Simulation summary

## Fe₂YbGe₂ (#139)
HSE06 results
remark: doubtful: the result may owe much to the strain of another method's geometry
maximum site-projected spin moment: 2.688 Bohr magnetons

## NbRhPtCu (I-4m2)
PET-MAD-S 1.6 (machine-learned potential) results
B0: 216 GPa

## Sn₄BaSb₂ (#166), neutral tin vacancy (10-fold site), 28-atom cell
MS0 results
remark: doubtful
density of states N(E) averaged over approximately EF ± 0.4 eV: 0.444 states/eV per atom

## CuNiCo₅ (#160)
GGA-PBEsol results
remark: without LO-TO splitting
highest-frequency Γ mode without LO–TO splitting: 294 1/cm

## La₃Ba (110) surface (#123), 10.5 Å film
GGA-PBEsol results
density of states N(E) averaged over approximately EF ± 0.2 eV: 1.888 states/eV per atom

## Sn₃Al₂Zn₃N₈ (#6), germanium on the tin site (site 1 of 3), 1 in 6
LDA results
density of states N(E) averaged over approximately EF ± 0.4 eV: 0.115 states/eV per atom

## Ba2ScFeO6 (Fm-3m)
r²SCAN results
remark: not the ground state
calculated largest energy gap near the Fermi level: 0.719 eV
calculated energy separation between the highest filled and lowest empty states: 0.719 eV

## ScY₅N₆ (010) surface (#12), 15.3 Å film
r²SCAN results
ionization energy: 2.60 eV